Ca2(O2)Cl2 in C2/m by r2SCAN -> incompressibility 21 GPa
Na2ZnSiO4 in Pc, temperature: 300 by r2SCAN -> lattice thermal conductivity κL in the c direction at room temperature from the phonon BTE with the r2SCAN functional 6.23 W/m-K
ZrOSe in P213 by r2SCAN -> calculated energy band gap 2.36 eV
TiNbAlC in P63mc, spin-orbit: if heavy by r2SCAN with the coupling to phonons -> linear specific heat coefficient γel (r2SCAN, incl. any SOC correction) 3.53 mJ/(mol K²)